According to RPBE, As substituting for Si at the (103)[010] symmetric tilt grain boundary in C11b MoSi2 (one solute atom per 0.99 nm²) (remark: not checked against measurements) has a solute segregation energy to the energetically preferred site from a substitutional site in bulk MoSi₂ (negative if bound) of -0.05 eV.

According to RPBE, Si replacing Mo at the coincidence heterointerface of the tetragonal polymorph of MoSi₂, (110) face, and the Ta-terminated (0001) face of WC-prototype TaN (interface area per antisite atom 0.71 nm², commensurate at 4:9 surface cells, 0.1° twist, TaN strains 2.8% / 2.5%) (remark: not checked against measurements; an idealized interface, with no sites tried inside the TaN) has a solute segregation energy to the energetically preferred site from a substitutional site in bulk MoSi₂ (negative if bound) of -3.40 eV.

At the DFT-r2SCAN level, substitutional Co on a Si site at the tetragonal MoSi₂(110)/β-Si₃N₄(0001) coincidence interface (Si-site substitutional solute 1.0 Å off the interface plane, 1 solute per 0.53 nm², 3:1 surface-cell ratio, 29.9° in-plane rotation, Si₃N₄ under 3.1% and 2.8% strain) (remark: not checked against measurements; an idealized interface, with no sites tried inside the Si3N4) shows a segregation energy from substitutional solution in the MoSi₂ bulk (negative when the solute is bound) of -0.98 eV.

At the DFT-PBEsol level, an Si-site Cu substitution at the coincidence interface joining tetragonal MoSi₂(110) to O-terminated α-quartz-type SiO₂(0001) (1 solute per 1.59 nm², 9:7 surface unit cell match, twist angle 19°, SiO₂ strain 4.4% and 4%) (remark: not checked against measurements; an idealized interface, with no sites tried inside the SiO2; the partner has distorted) shows a solute segregation energy to the energetically preferred site from a substitutional site in bulk MoSi₂ (negative if bound) of -0.61 eV.

At the DFT-r2SCAN level, Cl on the Si site at the tetragonal MoSi₂(110)/Ru(0001) coincidence interface (most strongly compressed Si site, area per solute 1.24 nm², surface cells matched 7:19, θ = 4.2°, ε(Ru) = 1.6% and 1.3%) (remark: not checked against measurements; an idealized interface, with no sites tried inside the Ru) shows a segregation energy from substitutional solution in the MoSi₂ bulk (negative when the solute is bound) of -0.37 eV.